{"formula": "Rh3Sn", "sg": "Pm-3m", "case": "(111)-oriented surface, 4.5 Å film", "xc": "r²SCAN", "work function [eV]": 4.65}
{"formula": "Ti2Ru4PtAl3", "sg": "R3m", "case": "(11-20)-oriented surface, 4.3 Å film", "xc": "r²SCAN", "work function [eV]": 4.69}
{"formula": "TaAu5", "sg": "C2/m", "case": "(110)-oriented surface, 8.3 Å film", "xc": "r²SCAN", "work function [eV]": 4.98}
{"formula": "CsVS2", "sg": "C2/c", "case": "(100)-oriented surface, 10.2 Å film", "xc": "GGA-PBEsol", "work function [eV]": 3.30}
{"formula": "Rb4Hg2O", "sg": "C2/m", "case": "(110)-oriented surface, 4.1 Å film", "xc": "GGA-PBEsol", "work function [eV]": 2.27}
{"formula": "Mg3La", "case": "(0001) slab, about 8 Å thick, with Sc for the outermost La", "xc": "GGA-PBEsol", "work function [eV]": 3.65}
{"formula": "IrCu", "case": "(100) slab, about 11 Å thick ({111} on the underlying cubic axes), with Al for the outermost Cu", "xc": "GGA-PBEsol", "work function [eV]": 5.05}
{"formula": "La3ZnAl3Si2", "sg": "P-62m", "case": "(10-10)-oriented surface, 12.5 Å film", "xc": "DFT-LDA", "work function [eV]": 2.70}
{"formula": "Y2NiP", "sg": "Amm2", "case": "(010)-oriented surface, 11.6 Å film", "xc": "WC", "work function [eV]": 2.96}
{"formula": "La2Pd6B", "sg": "R-3m", "case": "(0001)-oriented surface, 15.4 Å film", "xc": "GGA-PBEsol", "work function [eV]": 4.00}
{"formula": "Cu8Si", "sg": "I4/mmm", "case": "(100) surface, 7.5 Å film", "xc": "HSE12", "work function [eV]": 4.32}
{"formula": "ZrMoN2", "sg": "P31m", "case": "(10-10)-oriented surface, 15.1 Å film", "xc": "r²SCAN", "work function [eV]": 3.42}
{"formula": "CaNi2Ga2", "sg": "I4/mmm", "case": "(100)-oriented surface, 8.1 Å film", "xc": "DFT-LDA", "work function [eV]": 4.05}
{"formula": "TaWSe4", "sg": "Pmma", "case": "2D form, 1 layer", "xc": "DFT-LDA", "work function [eV]": 5.70}
{"formula": "Nb3V3Pt2", "sg": "R32", "case": "(10-10)-oriented surface, 4.0 Å film", "xc": "vdW-DF", "work function [eV]": 3.41}
{"formula": "LaYBiTe", "sg": "R3m", "case": "(11-20)-oriented surface, 9.0 Å film", "xc": "r2SCAN+SOC", "work function [eV]": 3.20}
{"formula": "BaSr2In3", "case": "(101) slab, about 8 Å thick ({310} on the underlying cubic axes)", "xc": "HSE", "remark": "doubtful", "work function [eV]": 2.91}
{"formula": "YB2C", "sg": "Pbam", "case": "(100) surface, 10.0 Å film", "xc": "HSE12s", "work function [eV]": 3.00}
{"formula": "Ca2PtAu", "sg": "Amm2", "case": "(010)-oriented surface, 7.8 Å film", "xc": "r²SCAN", "work function [eV]": 3.03}
{"formula": "WMo2ReS8", "sg": "Cm", "case": "2D form, 2 layers", "xc": "r2SCAN+D3(BJ)", "work function [eV]": 4.20}
{"formula": "PtNiCu3", "sg": "Imm2", "case": "(010)-oriented surface, 5.3 Å film", "xc": "r²SCAN", "work function [eV]": 4.88}
{"formula": "WRh3", "sg": "Pm-3m", "case": "(311) surface, 10.4 Å film", "xc": "r2SCAN+SOC", "work function [eV]": 4.54}
{"formula": "ScNb2B6", "sg": "P6/mmm", "case": "(10-10) surface, 4.6 Å film", "xc": "r2SCAN+D3(BJ)", "work function [eV]": 4.73}
{"formula": "EuRu2As2", "sg": "I4/mmm", "case": "(101) surface, 3.9 Å film", "xc": "r²SCAN", "work function [eV]": 4.45}